At the GGA-PBE level, cubic BAs (space group F4̄3m) (at 10 GPa) shows a conduction-band effective mass of 0.29 m_e.